Simulation summary

Calculations on the (010) surface of GaTaO4 (Pna21) (9.3 Å film) with PET-MAD-S 1.6 (machine-learned potential) yield a specific surface energy of 1.78 J m⁻².